MACE-MPA-0 (machine-learned potential) run on AsCsK2O4 [I-42m, No. 121] finished: average volume per atom = 21.4 Å³/atom
PET-OMat-S (machine-learned potential) run on In3NP2 [P3m1] finished: average volume per atom = 22.8 Å³/atom
PET-OMat-S (machine-learned potential) run on Y2AlC [R-3m] finished: average volume per atom = 21.9 Å³/atom
LDA run on lithium barium arsenide LiBaAs [P6_3/mmc, No. 194] finished: average volume per atom = 25.7 Å³/atom